First-principles data

NaAg2YCl6 (R3)
functional: MACE-MPA-0 (machine-learned potential)
atomic volume: 26.4 Å^3/atom

B11 TiAu (P4/nmm), +2% biaxial strain in the (001) plane
functional: LDA+SOC
DOS within ~0.2 eV of E_F: 0.577 states/eV per atom
mean magnitude of the group velocity on the Fermi surface: 3.606 10⁵ m/s